First-principles data

elementary step HCOOH* + Br* ⟶ HCOO* + HBr* on Br-precovered Mo(321) at 6.3 Br per nm², A = 1.11 nm² / rev-vdW-DF2 (remark: the layer rearranges into a higher form than its reference, and a lower one may exist) / length of the breaking O-H bond in the transition state 1.98 Å / r(H···Br) of the newly forming bond in the transition structure 1.47 Å / transition-state imaginary-mode wavenumber with immobile slab atoms, sign dropped 337 1/cm / transition-state net Bader charge of the adsorbate -1.44 e / ΔZPE‡ (forward) -0.13 eV
conversion of surface-bound CH₃CH₂OH to surface-bound CH₃CH₂O and one H adatom on Ru(0001) with acac preadsorbed at an areal density of 2.5 nm⁻², 1.59 nm² cell, acac: acetylacetonate / rev-vdW-DF2 (remark: the barrier may be too high, as the path starts above the reactants' lowest state) / length of the breaking O-H bond in the transition state 1.36 Å / transition-state imaginary-mode wavenumber with immobile slab atoms, sign dropped 1167 1/cm / transition-state net Bader charge of the adsorbate -0.34 e / ΔZPE‡ (forward) -0.23 eV